Calculated properties

Crystal; Space group; Case; Theory; Remark; Result
La2MgO6Si; R-3, No. 148; under biaxial strain of -1.2% in the (0001) plane; HSE; -; "calculated lowest direct band-gap energy E_dir 5.678 eV; hole effective mass mh* harmonically averaged over directions 1.701 m0; energy relative to the unstrained structure 4.238 meV atom⁻¹; average in-plane stress (tensile positive) -4.866 GPa"
AgMg3Nb6; Amm2, No. 38; -; GGA-PBEsol; -; formation energy from the elements 0.1 eV per atom
Fe2InSi; P4/mmm; on the lattice of Fe2AlSi; MACE-MPA-0 (machine-learned potential); -; bulk modulus K 367 GPa
pyrite-type GeN2; -; under biaxial strain of +0.5% in the (001) plane; GW (G₀W₀@PBEsol); -; calculated bandgap energy 3.6 eV
Cu3V; P63/mmc, No. 194; -; r²SCAN; -; "density of states within about 0.2 eV of the Fermi energy 0.897 states/eV per atom; maximum atom-resolved spin moment 2.223 μ_B"
AuO8RbS2; P-1, No. 2; -; evGW0@PBEsol; -; calculated bandgap energy 5.1 eV
Hg3Mg2O6Zn; C2/m, No. 12; -; HSE; -; "calculated lowest direct band-gap energy E_dir 3.146 eV; hole effective mass mh* harmonically averaged over directions 1.624 m0"
As4CdMgSi2; Ama2, No. 40; -; PET-MAD-S 1.6 (machine-learned potential); -; average volume per atom 24 Å3/atom
Co5Ge3Ni; P63/mcm, No. 193; pressurized to 6 GPa; DFT-LDA; -; "density of states within about 0.4 eV of the Fermi energy 1.032 states/eV per atom; spin polarization near the Fermi level -6.07 %; maximum atom-resolved spin moment 0.168 μ_B"
Ag2CuS3SeV; Cm, No. 8; -; r²SCAN; -; lowest optical phonon frequency at Γ (imaginary shown as negative) 47.05 1/cm
CoMnNi3Pt4; Imm2, No. 44; under biaxial strain of +3% in the (001) plane; MACE-MPA-0 (machine-learned potential); -; average volume per atom 14 Å3/atom
Ag3Au3In5Pd; P3m1, No. 156; -; GGA-PBEsol; -; average volume per atom 21 Å3/atom
Mg2SSe5Zn4; P1, No. 1; -; r²SCAN; -; hole effective mass mh* harmonically averaged over directions 0.386 m0
Fe2Si; P4/mmm, No. 123; spin-paired calculation; r2SCAN-L; -; density of states within about 0.4 eV of the Fermi energy 1.120 states/eV per atom
Al3GaPSb3; R3m, No. 160; -; MS2; -; density of states within about 0.2 eV of the Fermi energy 0.029 states/eV per atom
MnMoAs2; Pmn21; spins parallel; N12; -; maximum atom-resolved spin moment 2.520 μ_B
BrCsI2Sn perovskite; P4/mmm, No. 123; -; r²SCAN; -; "volumetric mass density 4.274 g/cm^3; average nearest-neighbor distance 3.265 angstrom; lattice parameter a 6.265 angstrom; unit-cell parameter c 5.794 angstrom; shortest interatomic distance involving Sn 2.897 angstrom"
Fe3Ga2Si4; Cmcm; -; HISS; -; average volume per atom 12 Å3/atom
Cd7STe6; I-4m2, No. 119; -; Hartree-Fock; -; calculated lowest direct band-gap energy E_dir 7.089 eV
ZrVCu2Ga4; P4mm; -3% uniaxial strain along [100]; HSE; -; calculated bandgap energy 0.0 eV
Hf5Ni3; P4/mmm, No. 123; -; SevenNet-0 (machine-learned potential); without LO-TO splitting; highest phonon wavenumber at q = 0 (without LO–TO splitting) 129 1/cm
BiSSbTe2; Imm2, No. 44; -; SevenNet-l3i5 (machine-learned potential); without LO-TO splitting; highest phonon wavenumber at q = 0 (without LO–TO splitting) 173 1/cm
Au2CuIn2Ni; P3m1, No. 156; -; r²SCAN; doubtful: it includes the strain energy of another functional's geometry; formation energy from the elements 0.0 eV per atom
Ir2PdSi2; P-3m1, No. 164; -; GGA-PBEsol; -; "density of states within about 0.2 eV of the Fermi energy 0.551 states/eV per atom; elastic stiffness c11 315.6 GPa; elastic stiffness c12 214.1 GPa; elastic stiffness c13 179.4 GPa; elastic stiffness c33 253.3 GPa; elastic stiffness c44 17.91 GPa"